{"formula": "Mg₂Al₃GaO₈", "sg": "Cm", "xc": "DFT (PBEsol)", "cell volume per atom [Å³ per atom]": 8.8}
{"formula": "CoAsO₄", "sg": "C2/m", "case": "at 4 GPa", "xc": "DFT (LDA)", "cell volume per atom [Å³ per atom]": 9.3}